First-principles data

Within r2SCAN + harmonic transition-state theory, an O vacancy near the interface of SiO2 on Si(001) (0.1 Å into the Si from interface 1, total charge 0, reaction: Si-Si + HF → Si-F + H-Si) (remark: one path at one site in one model; only H's modes are counted; no tunnelling; not checked against measurements) is found to have a forward H/D kinetic isotope effect at 125 °C of 3.9, a forward H/D kinetic isotope effect at 400 °C of 2.4, a k$_r$,H/k$_r$,D at 125 °C of 2.3 and a k$_r$,H/k$_r$,D at 400 °C of 1.8.

Within r2SCAN + harmonic transition-state theory, an O vacancy near the interface of SiO$_2$ on the polar faces of 4H-SiC (3.1 Å into the amorphous SiO2 from interface 1, the Si face, (0001), of 4H-SiC against SiO2, total charge 0, reaction: Si-Si + a free H atom → Si• + H-Si, or a bridge of H) (remark: one path at one site in one model; the reactants have a lower arrangement; only H's modes are counted, with one too many at the saddle; no tunnelling; not checked against measurements) is found to have a forward H/D kinetic isotope effect at 125 °C of 0.6 and a forward H/D kinetic isotope effect at 400 °C of 0.8.